When an isolated pair of neutral Lu and Ta atoms (lowest electronic state found, classical scattering by the repulsive part of the potential, by centre-of-mass energy) is calculated with scalar-relativistic LDA (remark: not checked against measurements), the momentum-transfer cross section at 100 eV is 4.96 Å², the momentum-transfer cross section at 300 eV is 3.36 Å², the momentum-transfer cross section at 1000 eV is 2.06 Å² and the momentum-transfer cross section at 3000 eV is 1.23 Å².